Calculated properties

* HfSnS2Se2 (Pm), sheet, 1 layer: PBE+D3(BJ) (remark: doubtful) work function 5.80 eV
* Ga₃Te₂Se, Cl atom occupying a Te lattice site (site 4 of 4) in a sheet, site fraction 1/12: PBEsol+D3 (remark: doubtful: the k-mesh, or the interpolation on it, may be too coarse) work function 3.73 eV
* Ta₂WMoSi₈ (Cmm2, orthorhombic), (010) surface plane, 8.0 Å thick layer: PBEsol work function 4.33 eV
* LaNi₂B₂C (I4/mmm, tetragonal), (100) surface plane, 5.7 Å thick layer: PBE work function 3.75 eV